Computed values

| Crystal | Functional | Remark | Free energy of adsorption with harmonic vibrational contributions at 200 °C and 10 Pa [eV] | Free energy of adsorption with harmonic vibrational contributions at 300 °C and 10 Pa [eV] | Free energy of adsorption with harmonic vibrational contributions at 400 °C and 10 Pa [eV] |
|---|---|---|---|---|---|
| SiH3Cl adsorbed at the (011) face of PtSi with Si termination (axis convention b < a < c) | optB88-vdW//rev-vdW-DF2 | the same calculation in rev-vdW-DF2 missed its lab check on binding energies | 0.68 | 0.89 | 1.10 |